Computed values

PBE0@PBE run on 2H-SiC (P63mc) finished: calculated energy band gap = 3.9 eV [lab value: band gap 3.2 eV (2H)]
HSE06 run on SbAsSeTe2, two-dimensional crystal (remark: doubtful) finished: EA = 4.0 eV
r2SCAN run on sodium thallium oxide (NaTlO) (P6_3mc), -0.5% biaxial strain in the (0001) plane finished: me* = 0.29 m₀
PET-OMAD-S (machine-learned potential) run on SnPb6SeTe6 (R3m) finished: lowest zone-center optical phonon frequency (negative if imaginary) = 24.10 cm⁻¹